aqueous [Y(C2H4NO2)(H2O)6]²⁺, dodecahedral, singlet, ligand bound by 1 amine N and 1 carboxyl O; ligand, in any protonation state: glycinate / ωB97M-V/SMD//B3LYP-D4 with no outer waters / intrinsic atomic orbital charge on Y: 1.46 e / intrinsic atomic orbital charge on the glycinate ligand: -0.52 e / mean intrinsic atomic orbital charge per water ligand: 0.18 e / intrinsic atomic orbital charge on the most positive H: 0.436 e